DFT results

- α-cristobalite SiO2(101) with 4.9 single silanols per nm², band of the O-H stretch of OH bonded to Hf (the lower in wavenumber of 2 such; one mode per cell) at the reacting site before the step O-HfCl(OH)2* + H2O → O-Hf(OH)3* + HCl (earlier: HfCl4 binds at O-H and loses Cl as HCl, then H2O replaces the grafted group's Cl with OH, releasing HCl (twice)), 1.6 nm² cell: GGA-PBEsol (remark: not checked against measurements; rough, from few k-points) infrared band strength per cell, summed over the two in-plane axes 41 km/mol
- Si(110) surface with all other sites capped by H, band of the symmetric N-H stretch of NH2 bonded to Si (one mode per cell) at the reacting site after the step NH3(g) → NH2* + H* (at two bonded surface atoms (bare Si and bare Si)), supercell cross-section 1.3 nm²: r2SCAN+rVV10 (remark: not checked against measurements; the product may have lower forms) out-of-plane IR intensity per cell 1.3 km/mol